Calculated properties

Zr2Al intermetallic [I4/mcm], point defect C_i (q = 0), 24-atom simulation cell
functional: r²SCAN+SOC
N(E) within ~0.4 eV of E_F: 0.876 states/eV per atom

hafnium zirconium vanadium nitride HfZrVN3 [P3m1]
functional: PBEsol
remark: doubtful
N(E) within ~0.4 eV of E_F: 0.515 states/eV per atom

ScHf2Nb intermetallic [Pmm2], point defect Na_Hf (next to 6 Hf, 2 Nb and 4 Sc), doped with 6.25% sodium
functional: PBE
N(E) within ~0.4 eV of E_F: 1.028 states/eV per atom

palladium nickel telluride Pd5NiTe6 [P-3m1], point defect Bi_Te (site 2 of 3), doped with 16.7% bismuth
functional: PBEsol
N(E) within ~0.4 eV of E_F: 0.556 states/eV per atom

Sc3In2Ga3 intermetallic [P-6m2], point defect Cd_In (site 2 of 2), doped with 25% cadmium
functional: LDA
N(E) within ~0.4 eV of E_F: 0.840 states/eV per atom

lithium niobium osmium oxide Li2NbOsO6 [R3], point defect Pd_Li (site 1 of 2), site fraction 1/8
functional: LDA
N(E) within ~0.4 eV of E_F: 0.471 states/eV per atom

NiS [R-3m], Cu substituting for Ni, 1 in 14
functional: PW91
N(E) within ~0.4 eV of E_F: 0.644 states/eV per atom
spin polarization near the Fermi level: 0.19 %
total spin magnetic moment of the cell: 0.349 Bohr magnetons
largest local spin magnetic moment μ_spin: 0.410 Bohr magnetons

Co2FeSi [Fm-3m]
functional: PBEsol
remark: doubtful
N(E) within ~0.4 eV of E_F: 0.802 states/eV per atom
spin polarization near the Fermi level: -49.09 %